Calculated properties

ZnLa$_{2}$O$_{2}$ in I4/mmm was studied in r²SCAN, where its interband contribution to ε$_{2}$ at 3 eV equals 3.6 and its interband contribution to ε$_{2}$ at 5 eV equals 4.0.
Within r²SCAN, Mn$_{4}$MoV$_{3}$ in Pmmm is found to have an interband contribution to ε$_{2}$ at 3 eV of 26 and an interband contribution to ε$_{2}$ at 5 eV of 11.
Ti$_{2}$GaSr$_{3}$O$_{9}$ in P-3m1 was studied in r²SCAN, where its interband contribution to ε$_{2}$ at 3 eV equals 0.04 and its interband contribution to ε$_{2}$ at 5 eV equals 5.0.
Pb$_{3}$La$_{5}$P in P6$_{3}$/mcm was studied in r²SCAN, where its interband contribution to ε$_{2}$ at 0.5 eV equals 25, its interband contribution to ε$_{2}$ at 0.75 eV equals 28, its interband contribution to ε$_{2}$ at 1 eV equals 28, its interband contribution to ε$_{2}$ at 1.25 eV equals 16, its interband contribution to ε$_{2}$ at 1.5 eV equals 14 and its interband contribution to ε$_{2}$ at 2 eV equals 17.